We ran r2SCAN with independent particles and G0W0's gap, at 450 nm on ScMgLuSe4 in Imma, #74 (gap: G0W0, wavelength: 450, thickness: 500) and found that its real part of the refractive index at 450 nm (provided the direct gap exceeds the photon energy) is 2.58 and its birefringence at 450 nm (if below the direct band gap) is 0.043.